{"formula": "extra Y atom in OSG (SiCOH) in which one quarter of the bridges are CH₂", "case": "q = 0, average of the lowest-energy sites of the cells", "xc": "DD-PBE0 on r2SCAN geometries", "remark": "not checked against measurements; the glass is a bond-switching model", "solution energy relative to a free Y atom [eV]": -2.71}
{"formula": "p(2×2) asymmetric-dimer model of clean Si(100)", "case": "one impact of a neutral 50 eV Ar atom, tilted 30° from normal incidence, impact parameter 0.69 Å relative to the outermost Si and 1.27 Å relative to Si 1.4 Å under the top, 0 K, depth referenced to the highest host atom (negative above)", "xc": "r2SCAN molecular dynamics", "remark": "one trajectory, not a mean", "kinetic energy of the impinging particle at a simulation time of 0.8 fs [eV]": 50.01, "kinetic energy of the impinging particle at a simulation time of 5 fs [eV]": 49.86, "kinetic energy of the impinging particle at a simulation time of 9.2 fs [eV]": 48.95, "kinetic energy of the impinging particle at a simulation time of 13.5 fs [eV]": 45.86, "kinetic energy of the impinging particle at a simulation time of 18.1 fs [eV]": 31.20, "kinetic energy of the impinging particle at a simulation time of 19.1 fs [eV]": 25.79}
{"formula": "amorphous In-Ga oxide (In:Ga = 3:1)", "case": "In atom (bonded to 5 O; to 6 O without the defect; 2.26 Å from the defect) at an O vacancy (charge +2; the missing O was bonded to 2 In and 1 Ga; nearest metals In at 2.3 Å, Ga at 2.3 Å, In at 2.4 Å, Ga at 3.2 Å and In at 3.4 Å)", "xc": "HSE06 on r2SCAN geometries", "remark": "such values missed their lab check, which had only other elements; a learned potential made the glass; includes a lasting rearrangement of the glass", "¹¹⁵In nuclear quadrupole coupling constant (C_Q) [MHz]": 330}
{"formula": "hydroxylated α-Al₂O₃(0001) (15.3 bridging OH/nm²)", "case": "band of the O-H stretch of OH bonded to two Al (one mode per cell) at the reacting site before the step O-SiMe3* + Al2Me6 → O-Al2Me5* + SiMe4 (earlier: SiMe3(NMe2) binds at O-H and loses NMe2 as HNMe2), A_cell = 1.4 nm²", "xc": "DFT-PBEsol", "remark": "not checked against measurements; rough, from few k-points", "sum of the two in-plane components of the infrared intensity per cell [km/mol]": 4.6}